Calculated properties

| compound | symmetry | experiment | functional | result |
|---|---|---|---|---|
| Sb2Si2Te5 | P-3m1 | - | r²SCAN+D4 | mass per unit volume 5.97 g/cm3; E_hull (compound itself excluded from the hull) 182 meV per atom |
| triclinic IrAs2 | No. 2 | IrAs2 (P21/c): density 10.86 g/cm³ (300 K) | r²SCAN+D4 | mass per unit volume 10.02 g/cm3; E_hull (compound itself excluded from the hull) 446 meV per atom; DOS(EF) 0.19 per eV per atom |
| chalcopyrite CdSiP2 | - | density 4 g/cm³ (chalcopyrite) | r²SCAN+rVV10 | mass per unit volume 3.99 g/cm3; E_hull (compound itself excluded from the hull) -121 meV per atom; cohesion energy 3.59 eV/atom |
| Zn2SeS | P-4m2 | - | r2SCAN meta-GGA | mass per unit volume 4.76 g/cm3; E_hull (compound itself excluded from the hull) 10 meV per atom; cohesion energy 3.01 eV/atom |
| tetragonal In11S16 | No. 115 | - | r²SCAN+rVV10 | mass per unit volume 4.64 g/cm3; E_hull (compound itself excluded from the hull) 17 meV per atom; cohesion energy 3.65 eV/atom; DOS(EF) 0.14 per eV per atom |
| Ca4CdS5 | R3m | - | r2SCAN meta-GGA | mass per unit volume 2.41 g/cm3; E_hull (compound itself excluded from the hull) 272 meV per atom; cohesion energy 4.28 eV/atom |
| tetragonal Fe6Al2C | No. 123 | - | r2SCAN meta-GGA | mass per unit volume 6.42 g/cm3; E_hull (compound itself excluded from the hull) 87 meV per atom; cohesion energy 4.84 eV/atom; DOS(EF) 0.43 per eV per atom |
| tetragonal PtCuGa4 | No. 123 | - | DFT (PBEsol) | mass per unit volume 8.96 g/cm3; E_hull (compound itself excluded from the hull) 9 meV per atom; DOS(EF) 0.34 per eV per atom |
| monoclinic AuGaSe2 | No. 9 | - | rev-vdW-DF2 | mass per unit volume 7.27 g/cm3 |
| CuScSe2 | C2/m | CuScSe2 (trigonal, P-3): density 5.39 g/cm³ (X-ray) | r2SCAN meta-GGA | mass per unit volume 5.33 g/cm3; E_hull (compound itself excluded from the hull) -2 meV per atom; cohesion energy 4.54 eV/atom |
| Co2Ge3O8 | Pmn21 | Co2Ge3O8 (ordered spinel, P4332): density 5.51 g/cm³ (X-ray density) | r2SCAN meta-GGA | mass per unit volume 5.77 g/cm3; E_hull (compound itself excluded from the hull) 31 meV per atom; cohesion energy 4.97 eV/atom |
| rhombohedral MgSbO3 | No. 146 | - | r2SCAN meta-GGA | mass per unit volume 5.49 g/cm3; E_hull (compound itself excluded from the hull) 162 meV per atom; cohesion energy 4.54 eV/atom |
| monoclinic Pb2MgUO6 | No. 14 | - | r2SCAN meta-GGA | mass per unit volume 9.09 g/cm3; E_hull (compound itself excluded from the hull) 40 meV per atom; cohesion energy 5.40 eV/atom |
| tetragonal AuPb3 | No. 121 | density 12.8 g/cm³ (tetragonal) | DFT (PBEsol) | mass per unit volume 12.81 g/cm3; DOS(EF) 0.46 per eV per atom |
| monoclinic CoSn(PO4)2 | No. 12 | - | r²SCAN+U | mass per unit volume 4.43 g/cm3; E_hull (compound itself excluded from the hull) 1 meV per atom |
| hexagonal Ti2TaAlC2 | No. 194 | - | r²SCAN+rVV10 | mass per unit volume 7.05 g/cm3; E_hull (compound itself excluded from the hull) -12 meV per atom; cohesion energy 7.06 eV/atom; DOS(EF) 0.38 per eV per atom |
| monoclinic Sn5O6 | No. 14 | - | r²SCAN+rVV10 | mass per unit volume 6.05 g/cm3; E_hull (compound itself excluded from the hull) 38 meV per atom; cohesion energy 4.69 eV/atom |
| 8H-SiC | No. 186 | SiC (phase not stated): cohesive energy 295 kcal/mol, or 6.4 eV per atom (four-coordinate structure); SiC (α, P63mc): density 3.2 g/cm³ (ceramic, sintered) | r²SCAN+rVV10 | mass per unit volume 3.23 g/cm3; E_hull (compound itself excluded from the hull) -324 meV per atom; cohesion energy 6.59 eV/atom |
| monoclinic YCBr | No. 12 | - | optB86b-vdW | mass per unit volume 4.66 g/cm3; E_hull (compound itself excluded from the hull) -8 meV per atom; DOS(EF) 0.27 per eV per atom |
| trigonal Ba3FeTa2O9 | No. 164 | - | r2SCAN meta-GGA | mass per unit volume 7.81 g/cm3; E_hull (compound itself excluded from the hull) -3 meV per atom; cohesion energy 6.56 eV/atom |
| trigonal SrFeSbO6 | No. 149 | - | r2SCAN meta-GGA | mass per unit volume 4.95 g/cm3; E_hull (compound itself excluded from the hull) 40 meV per atom; cohesion energy 4.79 eV/atom |
| rhombohedral Y4Sb3 | No. 166 | - | DFT-LDA | mass per unit volume 6.02 g/cm3; E_hull (compound itself excluded from the hull) 166 meV per atom; DOS(EF) 0.54 per eV per atom |
| tetragonal CoGa3 | No. 136 | - | r2SCAN meta-GGA | mass per unit volume 7.28 g/cm3; E_hull (compound itself excluded from the hull) -31 meV per atom; cohesion energy 3.50 eV/atom; DOS(EF) 0.20 per eV per atom |
| orthorhombic Ti2SnSi3 | No. 20 | - | r2SCAN meta-GGA | mass per unit volume 5.25 g/cm3; E_hull (compound itself excluded from the hull) 205 meV per atom; cohesion energy 4.77 eV/atom; DOS(EF) 0.35 per eV per atom |